We ran PET-MAD-S 1.6 (machine-learned potential) on TlCs₂Sb (P2₁/m, no. 11) (remark: without LO-TO splitting) and found that its highest zone-center phonon is 115 cm-1. We ran r2SCAN meta-GGA on hexalithium uranate (Li₆UO₆) (R3̄m, no. 166) and found that its calculated band gap is 2.39 eV. We ran r2SCAN+D3(BJ) on Au substituting for Se (site 2 of 2) in GaSe (P-6m2) (1 in 16) (remark: doubtful) and found that its substitution energy is 2.64 eV. We ran r2SCAN+D3(BJ)-ATM on Sb substituting for Se in a sheet of Sn2S3Se (1 in 6) (remark: doubtful) and found that its ionization potential is 6.29 eV.